Calculated properties

La6SiP2Se3 (C2/m), neutral H interstitial, 36-atom cell, from the pure elements / PBEsol / defect formation energy -0.3 eV
Rb4Li4SeSTe2 (I4mm) / r2SCAN / mean atomic volume 29 A^3/atom
HfZrO (P3m1) / HSE06 / calculated band gap 0.0 eV
(110) RhPt2Al3 surface (P4/mmm), 10.3 Å film / optB86b-vdW / density of electronic states g(E) within roughly 0.2 eV on either side of the Fermi level 0.309 states/eV per atom
Rb4TeSSe4 (Cm) / r2SCAN / mean atomic volume 35 A^3/atom
Hf3MoC4 (P-1), substitutional B impurity at the C site (next to 5 Hf and 1 Mo), 1 in 16 / r2SCAN / unit-cell parameter a 3.230 Å / unit cell dimension b 5.590 Å / c 5.599 Å / average nearest-neighbor distance at the 6-coordinate dopant site 2.312 Å / relative change in mean atomic volume 0.622 %
ZrCu4Al (F-43m), Si substituting for Al, 1 in 4 / HSE06 / energy of substitution 1.1 eV
SrPd2GaSi (P4/nmm), substitutional In impurity at the Si site, 1 in 8 / PBEsol / energy of substitution 0.4 eV
GaAlSb2 (Pmm2) / r2SCAN / unit-cell parameter a 4.357 Å / unit cell dimension b 4.357 Å / c 18.43 Å
(110) Mg4ScZn5 surface (P4/mmm), 6.9 Å film / PBEsol (remark: doubtful: the cells may differ in a second way, such as a distortion that only some of them made, so their differences needn't come from the stated change) / surface energy 1.0 J/m²
Zr3Ni4Ge2Si2 (C2/m), neutral Ni on the Ge site, 33-atom cell / r2SCAN / average outward displacement of the defect's nearest neighbors -0.050 Å / largest displacement of a host atom 0.127 Å
(10-10) Li3TbBi2 surface (P-3m1), 8.0 Å film / HSE06 / largest atomic spin magnetic moment 6.081 μ_B
CrNiRh2 (P4/mmm) / r2SCAN (remark: doubtful) / net spin moment 0.2 Bohr magnetons per atom
Ta2NbMo8 (C2/m), (100) surface, 7.8 Å film / HSE06 / E_vac − E_F 4.1 eV
BaSi2 (P6/mmm), substitutional Ni impurity at the Si site, 1 in 24 / r2SCAN / unit-cell parameter a 4.098 Å / c 5.154 Å / average nearest-neighbor distance at the 3-coordinate dopant site 2.235 Å / relative change in mean atomic volume -0.130 %
Sr2SnS3 (C2/c) / PBEsol (remark: doubtful) / electron effective mass m* 0.58 m_0
Ag2HgGeTe3S (P1) / r2SCAN / electron effective mass m* 0.06 m_0
Mg2HgZnSe4 (I-42m), (100) surface, 5.9 Å film / N12 (remark: doubtful: it includes the strain energy of another functional's geometry) / surface energy 0.7 J/m²
La5Si2Sb (Fmmm), substitutional Ge impurity at the Si site, 1 in 8 / PBEsol / unit-cell parameter a 11.35 Å / unit cell dimension b 11.36 Å / c 14.07 Å / average distance from the dopant atom to the nearest neighboring atom 2.761 Å / relative change in mean atomic volume 0.171 %
FeCu8 (I4/mmm) / r2SCAN (remark: not the ground state) / net spin moment 0.3 Bohr magnetons per atom
Mg2Y3Au2AgIn (Cm) / r2SCAN / unit-cell parameter a 7.688 Å / unit cell dimension b 13.18 Å / c 4.056 Å
HfZrS2Te2 (P2/m), nanosheet, 2 layers / MACE-MPA-0+D3(BJ) (machine-learned potential) / cleavage energy E_cl 0.4 J/m²
cubic RbMgCl3, substitutional Cu impurity at the Mg site, 1 in 7 / r2SCAN+rVV10 (remark: doubtful: the run may have ended in a false, metastable or unconverged electronic or spin state) / energy of substitution 4.9 eV
RhPdGa (I4mm) / r2SCAN+SOC / density of electronic states g(E) within roughly 0.4 eV on either side of the Fermi level 0.611 states/eV per atom
Sr4AsP3F4 (Cm) / HSE06 / calculated band gap 0.0 eV
In3Se2S2 (R3m) / PBEsol / density of electronic states g(E) within roughly 0.4 eV on either side of the Fermi level 0.325 states/eV per atom
In4GaBAs6 (P1), neutral Ga on the In site (site 1 of 4), 36-atom cell / sX-LDA / calculated HOMO-LUMO gap 0.057 eV
In2Ga3P4As (Cm), neutral In vacancy (next to 3 As and 1 P), 30-atom cell, from the pure elements / SevenNet-0 (machine-learned potential) / defect formation energy 1.4 eV
ordered Cr3Sn0.75Si0.25 (Fm-3) / HSE06 / heat of formation 1.0 eV/atom
CaIr2GaSi (P4/nmm), (100) surface, 8.2 Å film / PBEsol / calculated band gap 0.0 eV
Mg3CuAl3Ge2 (P31m), substitutional Sb impurity at the Ge site, 1 in 6 / PET-OMat-S (machine-learned potential) / energy of substitution 0.3 eV
VRu2Ga (Fm-3m), Mn substituting for Ru, 1 in 16 / r2SCAN / density of electronic states g(E) within roughly 0.4 eV on either side of the Fermi level 0.242 states/eV per atom